compound, symmetry, case, functional, remark, result
Hf2S, P63/mmc, "F substituting for S, 1 in 8", LDA, -, density of states within about 0.4 eV of the Fermi level 0.568 states/eV per atom
Ir2CaBa3O9, #164, -, LDA, -, density of states within about 0.4 eV of the Fermi level 0.590 states/eV per atom; spin polarisation near the Fermi level -1.10 %; largest spin moment on one atom 0.510 μB
PdMg2, #141, "neutral V_Mg (6-fold site), cell size N_atoms = 48", r²SCAN, -, mean outward shift of the defect site's first shell of neighbours -0.089 Å; largest shift of a host atom 0.112 Å
Au4Al, Cmmm, "(010) surface, 9.7 Å film", HSE06, doubtful: it includes the strain energy of another functional's geometry, surface energy 0.95 J/m²